At the r2SCAN+rVV10 level, initially bare amorphous Al2O3, after replacing 5.4 O per nm² by 2 Cl each (1.11 nm² cell) (remark: a rebuilt layer, which a real surface needn't reach; one patch of a glass that a learned potential made) shows a vacuum potential energy step change from the unmodified surface, relative to the deep-slab potential of 1.57 eV.
At the rev-vdW-DF2//r2SCAN+rVV10 level, the SrO-terminated, hydroxylated and reconstructed tetragonal SrTiO₃(001) surface with two-Sr-bridging OH and lattice OH, after exchanging 0.8 OH per nm² for Cl (surface unit cell of 1.21 nm²) shows a vacuum potential energy step change from the unmodified surface, relative to the deep-slab potential of 0.70 eV.
According to rev-vdW-DF2//r2SCAN+rVV10, the clean GaN(10-10) surface after uptake of 4.1 H atoms/nm² (surface unit cell of 0.99 nm²) has a vacuum potential energy step change from the unmodified surface, relative to the deep-slab potential of -0.09 eV.
At the HSE06//r2SCAN+rVV10 level, initially bare Si(111), with adatoms and rest atoms (2×2), after adsorbing 1.3 Cl per nm² (1.53 nm² cell) (remark: r2SCAN+rVV10 missed its lab check on level shifts) shows a vacuum potential energy step change from the unmodified surface, relative to the deep-slab potential of 0.21 eV.
According to r2SCAN+rVV10, a rearranged form of fluorinated wurtzite ZnO(10-10), with F, after adsorbing 3.0 HF per nm² (1.34 nm² cell) (remark: a rebuilt layer, which a real surface needn't reach) has a vacuum potential energy step change from the unmodified surface, relative to the deep-slab potential of -0.58 eV.
According to HSE06//r2SCAN+rVV10, α-quartz SiO2(10-10) with 7.6 vicinal silanols per nm², after replacing 5.3 OH per nm² by Cl (surface unit cell of 1.31 nm²) has a vacuum potential energy step change from the unmodified surface, relative to the deep-slab potential of 0.16 eV.
At the r2SCAN+rVV10 level, hydroxylated monoclinic ZrO₂(001) with 7.5×10¹⁴ bridging OH/cm², after adsorbing 7.5×10¹⁴ HF/cm² (surface unit cell of 1.07 nm²) (remark: a rebuilt layer, which a real surface needn't reach) shows a vacuum potential energy step change from the unmodified surface, relative to the deep-slab potential of -0.18 eV.
According to r2SCAN+rVV10, H-terminated 4H-SiC(000-1) (one H per top C) with 1.0 H per nm² replaced by Br (surface unit cell of 0.98 nm²) (remark: on the hexagonally stacked one of this polytype's two terraces; this method missed its lab check on level shifts) has a vacuum potential energy step change from the unmodified surface, relative to the deep-slab potential of 0.47 eV.